DFT results

We ran DFT (PBEsol) on In$_{2}$ScN$_{3}$ in Immm (remark: without LO-TO splitting) and found that its highest zone-center phonon frequency is 518 cm⁻¹.
When GaCu$_{2}$La$_{2}$ in Immm is calculated with MACE-MPA-0 (machine-learned potential) (remark: doubtful: it relaxed to a cell whose proportions differ from the given one's by over 8%; without LO-TO splitting), the highest zone-center phonon frequency is 142 cm⁻¹.
When VMnAl2 in F-43m is calculated with SevenNet-0 (machine-learned potential) (remark: without LO-TO splitting), the highest zone-center phonon frequency is 351 cm⁻¹.
When VHfO$_{4}$ in P2$_{1}$/c is calculated with DFT (PBEsol) (remark: without LO-TO splitting), the highest zone-center phonon frequency is 750 cm⁻¹.
We ran SevenNet-0 (machine-learned potential) on Ir$_{8}$Ru in I4/mmm (remark: without LO-TO splitting) and found that its highest zone-center phonon frequency is 153 cm⁻¹.
We ran DFT (PBEsol) on Co$_{2}$CaB$_{2}$N in I4/mmm (remark: without LO-TO splitting) and found that its highest zone-center phonon frequency is 1207 cm⁻¹.
We ran SevenNet-0 (machine-learned potential) on ScAg3Zn2 in P63/mmc (remark: without LO-TO splitting) and found that its highest zone-center phonon frequency is 188 cm⁻¹.
We ran PET-OMAD-S (machine-learned potential) on Mo$_{4}$W$_{2}$Ta in Cm (remark: without LO-TO splitting) and found that its highest zone-center phonon frequency is 260 cm⁻¹.